At the PET-OMat-S (machine-learned potential) level, neutral Zn on the Pd site (Zn(Pd)) (site 1 of 2) in hexagonal ordered Pd3Zn0.5Hg0.5 [P-6m2] (supercell size: 24 atoms, reference: pure elements) shows a defect formation energy of -0.9 eV. According to PBEsol, a neutral Te vacancy in a sheet of GaTe (36-atom cell, Ga-rich) has a defect formation energy of 1.8 eV. According to AM05, a neutral Se vacancy (6-fold site) in Bi2Se [P-3m1] (36-atom cell, Se-rich) (remark: doubtful: it includes the strain energy of another functional's geometry) has a defect formation energy of 0.6 eV. At the MEAM (force field) level, a neutral Ti interstitial in alpha-Ti [P63/mmc] (36-atom cell, from the pure elements) shows a defect formation energy of 4.9 eV. At the LDA level, a neutral S vacancy defect (Vac(S)) (site 3 of 3) in monoclinic PdTa2S3Se3 [Cm] (supercell size: 27 atoms, reference: pure elements) (remark: doubtful: it includes the strain energy of another functional's geometry) shows a defect formation energy of 3.1 eV. At the SevenNet-0 (machine-learned potential) level, neutral Mg on the Cd site (Mg(Cd)) in rhombohedral magnesium cadmium zinc oxide (Mg2CdZnO4) [R-3m] (supercell size: 32 atoms, reference: pure elements) shows a defect formation energy of -3.2 eV. At the PET-OMat-S (machine-learned potential) level, a neutral N vacancy defect (Vac(N)) (next to 3 Mo and 1 W) in trigonal ordered W0.5Mo0.5N [P3m1] (supercell size: 36 atoms, reference: pure elements) shows a defect formation energy of 1.5 eV. At the PBE+D3(BJ) level, a neutral S vacancy (site 2 of 3) in W2S3Te [P3m1] (24-atom cell, from the pure elements) shows a defect formation energy of 3.6 eV. At the PBEsol level, a neutral native Si interstitial (Si(i)) in orthorhombic platinum silicide (supercell size: 32 atoms, chemical potential limit: Si-rich) shows a defect formation energy of 4.8 eV. At the PBE+D3 level, a neutral K vacancy in perovskite KMgF3 [Pm-3m] (40-atom cell, from the pure elements) (remark: doubtful: it includes the strain energy of another functional's geometry) shows a defect formation energy of 7.1 eV. At the LDA level, a neutral Al vacancy defect (Vac(Al)) (site 2 of 2) in rhombohedral scandium indium aluminum oxide (ScInAl2O6) [R3] (supercell size: 40 atoms, reference: pure elements) (remark: doubtful: it includes the strain energy of another functional's geometry) shows a defect formation energy of 12.7 eV. At the MACE-MPA-0+D3(BJ) (machine-learned potential) level, a neutral O vacancy defect (Vac(O)) in cubic barium titanate [Pm-3m] (supercell size: 40 atoms, reference: pure elements) shows a defect formation energy of 4.9 eV. According to PBEsol, a neutral Te vacancy defect (Vac(Te)) (site 2 of 2) in rhombohedral In4Te3 (tetraindium tritelluride) [R-3m] (supercell size: 28 atoms, chemical potential limit: Te-rich) (remark: doubtful) has a defect formation energy of 1.6 eV. At the r²SCAN level, neutral Ga on the P site (Ga(P)) in rhombohedral GaP (gallium phosphide) [R-3m] (28-atom supercell at +0.75% equibiaxial strain parallel to (0001), P-rich growth conditions) (remark: doubtful: it includes the strain energy of another functional's geometry) shows a defect formation energy of 2.8 eV. According to RPBE, a neutral vanadium vacancy defect (Va(V)) in β-manganese pyrovanadate (supercell size: 33 atoms, reference: pure elements) (remark: not the ground state; doubtful: it includes the strain energy of another functional's geometry) has a defect formation energy of 6.8 eV. At the MACE-MPA-0 (machine-learned potential) level, a neutral Mo interstitial in Mo2N [P63/mmc] (24-atom cell, Mo-rich) shows a defect formation energy of 9.4 eV. At the rev-vdW-DF2 level, a neutral Li interstitial in WS2 [P63/mmc] (24-atom cell, W-rich) (remark: doubtful: it includes the strain energy of another functional's geometry) shows a defect formation energy of -0.1 eV. At the LDA level, neutral Cd on the Te site (Cd(Te)) in tetragonal ordered CdSe0.5Te0.5 [P-4m2] (supercell size: 32 atoms, reference: pure elements) (remark: doubtful: it includes the strain energy of another functional's geometry) shows a defect formation energy of 2.4 eV. According to MACE-MPA-0 (machine-learned potential), a neutral W vacancy defect (Vac(W)) in hexagonal ordered W0.5Mo0.5Se2 [P-6m2] (supercell size: 24 atoms, reference: pure elements) (remark: doubtful: it includes the strain energy of another functional's geometry) has a defect formation energy of 3.0 eV. At the LDA level, a neutral Se-on-K antisite in K2Se [I4/mmm] (under +1.5% of biaxial strain in the (001) plane, 24-atom cell, K-rich) (remark: doubtful: it includes the strain energy of another functional's geometry) shows a defect formation energy of 6.0 eV. At the PBEsol level, a neutral Al vacancy in Ni2TiAl [Fm-3m] (32-atom cell, from the pure elements) shows a defect formation energy of 3.4 eV. At the PBE level, a neutral Rb vacancy (11-fold site) in Rb3Bi [P63/mmc] (24-atom cell, Rb-rich) shows a defect formation energy of 0.9 eV. At the PBEsol level, a neutral Si-on-Ge antisite in GeSi4C5 [I-4m2] (50-atom cell, from the pure elements) (remark: doubtful: it includes the strain energy of another functional's geometry) shows a defect formation energy of -1.5 eV. According to PBE, neutral Al on the Sb site (Al(Sb)) (next to 3 Al and 1 Ga) in trigonal gallium aluminum antimonide (Ga2AlSb3) [P3m1] (supercell size: 24 atoms, reference: pure elements) (remark: doubtful) has a defect formation energy of 1.9 eV. At the MACE-MPA-0 (machine-learned potential) level, a neutral Si interstitial in Pt3Ni5Si8 [Pm] (32-atom cell, from the pure elements) shows a defect formation energy of 2.1 eV. At the PBEsol level, a neutral Sc vacancy defect (Vac(Sc)) (site 1 of 2) in rhombohedral scandium indium gallium oxide (Sc2InGaO6) [R3] (supercell size: 40 atoms, reference: pure elements) shows a defect formation energy of 13.6 eV. According to PBEsol, neutral Te on the Se site (Te(Se)) in tetragonal Li2Cu2SeTe [P4mm] (supercell size: 24 atoms, reference: pure elements) has a defect formation energy of 0.5 eV. At the PET-OMat-S (machine-learned potential) level, a neutral As vacancy defect (Vac(As)) in beta-BaZn2As2 [I4/mmm] (supercell size: 25 atoms, reference: pure elements) shows a defect formation energy of 1.8 eV. At the LAK level, neutral Ta on the Nb site (Ta(Nb)) in tetragonal magnesium tantalum niobium oxide (MgTaNbO6) [P4_2nm] (supercell size: 36 atoms, reference: pure elements) (remark: doubtful: it includes the strain energy of another functional's geometry) shows a defect formation energy of -0.8 eV. According to PBE, neutral P on the N site (P(N)) in orthorhombic GaAlNP [Pmm2] (biaxially strained by -0.5% in the (001) plane (tetragonal {001}), cell of 32 atoms, relative to the elemental phases) has a defect formation energy of 0.2 eV. According to MACE-MPA-0+D3(BJ) (machine-learned potential), a neutral O vacancy defect (Vac(O)) (1-fold site) in monoclinic H4CdZnO4 [P2/m] (supercell size: 30 atoms, reference: pure elements) has a defect formation energy of 3.8 eV. At the PBEsol+D3(BJ) level, a neutral As vacancy defect (Vac(As)) in chalcopyrite zinc silicon arsenide (supercell size: 32 atoms, reference: pure elements) (remark: doubtful: it includes the strain energy of another functional's geometry) shows a defect formation energy of 2.9 eV.